Calculated properties

r2SCAN run on Cd1 In1 N1 O1 (space group No. 29) finished: electron-phonon coupling λ with 0.05 electrons per atom in r2SCAN = 0.113, logarithmic mean energy of the phonons that couple with 0.05 electrons per atom in r2SCAN = 27.2 meV, superconducting temperature by anisotropic theory with 0.05 electrons per atom in r2SCAN = 0.0 K, superconducting temperature with 0.05 electrons per atom in r2SCAN = 0.0 K
r2SCAN+DMFT at 600 K with a fixed double counting and with a U on the anions, paramagnetic, from the conductivity under 0.5 eV run on Co1 Cr2 Se4 (space group No. 12), double counting: fixed, bands: r2scan, kelvin: 600, wavelength: 5000 (remark: as a metal, which may be false) finished: plasma energy of the conductivity under 0.5 eV by DMFT = 2.34 eV